DFT results

The adsorbed product of the step O2 → O* + O* (O2 dissociates at its O-O bond) on Cu(111) (clean surface) (surface coverage 1.14 nm⁻²) was studied in r2SCAN on r2SCAN+rVV10 geometries (remark: the product may have lower forms), where its work function with the adsorbate equals 5.21 eV.